Calculated properties

amorphous gallium zinc oxide with an atomic Ga:Zn ratio of 1:1, Zn atom (neighbours O at 1.91, 2.01 and 2.06 Å; H at 1.64 Å; nearest metal Zn at 2.87 Å; 1.64 Å from the defect) at an O vacancy holding one H (charge -1; as H on metal; the missing O was bonded to 2 Ga and 1 Zn; nearest metals Ga at 1.4 Å, Ga at 2.0 Å, Zn at 2.0 Å, Ga at 3.3 Å and Ga at 3.5 Å) by LAK on r²SCAN geometries (remark: such values missed their lab check; a learned potential made the glass; metals trap two of the electrons; includes a lasting rearrangement of the glass) => quadrupole coupling C_Q of ⁶⁷Zn -24.9 MHz, field-gradient asymmetry η 0.71
amorphous gallium zinc oxide with an atomic Ga:Zn ratio of 1:5, Zn atom (bonded to 4 O; 3.92 Å from the defect) at an O vacancy holding one H (charge +1; as H on metal; the missing O was bonded to 1 Ga and 3 Zn; nearest metals Zn at 1.9 Å, Ga at 2.0 Å, Zn at 2.0 Å, Zn at 2.4 Å and Zn at 3.1 Å) by HSE06 on r²SCAN geometries (remark: such values missed their lab check; a learned potential made the glass) => quadrupole coupling C_Q of ⁶⁷Zn 14.2 MHz
amorphous In-Ga-Zn oxide (In:Ga:Zn = 1:1:2), Zn atom (bonded to 4 O; to 5 O without the defect; 3.64 Å from the defect) at an O vacancy with one H 3.7 Å away (charge -1; as H on metal; the missing O was bonded to 2 Ga and 1 Zn; the metals nearest to the vacant site are Zn at 1.4 Å, In at 1.9 Å, Zn at 2.3 Å, Ga at 3.0 Å and Zn at 3.3 Å) by LAK on r²SCAN geometries (remark: such values missed their lab check; a learned potential made the glass; metals trap two of the electrons, and in HSE06 such forms are almost never as stable as charge +1) => quadrupole coupling C_Q of ⁶⁷Zn -19.4 MHz
amorphous In-Ga-Zn oxide (In:Ga:Zn = 5:1:3), Zn atom (bonded to 5 O; 3.99 Å from the defect) at an O vacancy holding one H (charge +1; as H on metal; the missing O was bonded to 2 In and 2 Zn; nearest metals Zn at 1.8 Å, In at 2.2 Å, In at 2.2 Å, Zn at 2.9 Å and Zn at 3.5 Å) by r²SCAN (remark: such values missed their lab check; a learned potential made the glass) => quadrupole coupling C_Q of ⁶⁷Zn -15.7 MHz, field-gradient asymmetry η 0.56